First-principles data

## lone Pd adatom at a B-type step edge on the Pd(111) surface
DFT (PBEsol) results
remark: the program warned about an electronic state
first-neighbour Pd distance at the step foot: 2.58 angstrom
QTAIM charge at the foot of the step: 0.00 e
absolute Hirshfeld spin moment at the foot of the step: 0.00 μ_B